When rhombohedral Nb2CSe2 [R-3m, rhombohedral] ((0001) biaxial strain, ε = -1%) is calculated with r2SCAN+D3(BJ), the lattice constant a is 3.287 Å, the unit cell dimension c is 27.30 Å, the density ρ is 6.937 g/cm^3, the average nearest-neighbor distance is 2.382 Å, the shortest Se–neighbor distance in the first coordination shell is 2.611 Å and the distance from Se to its farthest first-shell neighbor is 2.611 Å.